DFT results

Mg4PtSi2 (R-3m, no. 166), (11-20) facet, 4.4 Å film
functional: PBEsol
calculated energy band gap: 0.00 eV

Pt2NiCu5 (R3m), (11-20) surface, 3.9 Å film
functional: PBEsol
work function: 4.83 eV